- tellurium (space group R-3m): r²SCAN+rVV10 bare Drude plasma energy 10.98 eV, smallest principal Drude plasma energy ħω_p 10.60 eV, energy of the lowest plasmon mode 5.45 eV, LSPR quality factor −ε′/ε″ (λ = 633 nm) 14, αs (opaque sample) 3 %, luminous transmittance of a 10 nm thick film 29 %
- Co2GaGe (space group P4/mmm): r2SCAN bare Drude plasma energy 5.59 eV, smallest principal Drude plasma energy ħω_p 5.34 eV, energy of the lowest plasmon mode 20.16 eV, αs (opaque sample) 45 %, luminous transmittance of a 10 nm thick film 27 %, width of the energy range where the principal components of Re ε differ in sign 0.00 eV
- Sc4Co3In (space group P4/mmm): r2SCAN bare Drude plasma energy 3.67 eV, smallest principal Drude plasma energy ħω_p 2.91 eV, energy of the lowest plasmon mode 13.34 eV, αs (opaque sample) 50 %, luminous transmittance of a 10 nm thick film 26 %, width of the energy range where the principal components of Re ε differ in sign 0.00 eV
- Sc6GaTe5 (space group C2/m): r²SCAN+rVV10 bare Drude plasma energy 3.39 eV, smallest principal Drude plasma energy ħω_p 3.20 eV, energy of the lowest plasmon mode 16.53 eV, αs (opaque sample) 61 %, luminous transmittance of a 10 nm thick film 48 %, width of the energy range where the principal components of Re ε differ in sign 0.00 eV
- Sc2Zn6Ge3 (space group P-62m): r2SCAN bare Drude plasma energy 2.24 eV, smallest principal Drude plasma energy ħω_p 2.09 eV, energy of the lowest plasmon mode 14.87 eV, αs (opaque sample) 42 %, luminous transmittance of a 10 nm thick film 11 %, width of the energy range where the principal components of Re ε differ in sign 0.00 eV
- CaScMg2Pd4 (space group R-3m): r2SCAN bare Drude plasma energy 5.76 eV, smallest principal Drude plasma energy ħω_p 5.22 eV, energy of the lowest plasmon mode 10.82 eV, LSPR quality factor −ε′/ε″ (λ = 633 nm) 0.73, αs (opaque sample) 29 %, luminous transmittance of a 10 nm thick film 43 %
- PdAu2 (space group I4/mmm): r2SCAN bare Drude plasma energy 7.00 eV, energy of the lowest plasmon mode 23.56 eV, LSPR quality factor −ε′/ε″ (λ = 633 nm) 0.52, αs (opaque sample) 33 %, luminous transmittance of a 10 nm thick film 29 %, width of the energy range where the principal components of Re ε differ in sign 0.00 eV
- ScPd5Zn2 (space group I4/mmm): r2SCAN bare Drude plasma energy 3.79 eV, smallest principal Drude plasma energy ħω_p 3.50 eV, αs (opaque sample) 42 %, luminous transmittance of a 10 nm thick film 19 %, width of the energy range where the principal components of Re ε differ in sign 0.00 eV, average imaginary part of the interband relative permittivity (800–2500 nm) 37
- Nb3CP (space group Cmcm): r2SCAN bare Drude plasma energy 4.49 eV, smallest principal Drude plasma energy ħω_p 3.46 eV, energy of the lowest plasmon mode 21.09 eV, αs (opaque sample) 39 %, luminous transmittance of a 10 nm thick film 22 %, width of the energy range where the principal components of Re ε differ in sign 0.00 eV
- ZrCuZn (space group P-62m): r2SCAN bare Drude plasma energy 3.05 eV, smallest principal Drude plasma energy ħω_p 1.87 eV, energy of the lowest plasmon mode 14.33 eV, LSPR quality factor −ε′/ε″ (λ = 633 nm) 0.02, αs (opaque sample) 43 %, luminous transmittance of a 10 nm thick film 19 %
- Nb14WIr (space group Cmmm): r2SCAN bare Drude plasma energy 6.09 eV, smallest principal Drude plasma energy ħω_p 5.14 eV, energy of the lowest plasmon mode 11.25 eV, LSPR quality factor −ε′/ε″ (λ = 633 nm) 0.25, αs (opaque sample) 31 %, luminous transmittance of a 10 nm thick film 17 %
- La4SbTeS2 (space group Imma): r²SCAN+rVV10 bare Drude plasma energy 2.72 eV, smallest principal Drude plasma energy ħω_p 2.42 eV, energy of the lowest plasmon mode 10.92 eV, αs (opaque sample) 60 %, luminous transmittance of a 10 nm thick film 61 %, width of the energy range where the principal components of Re ε differ in sign 0.00 eV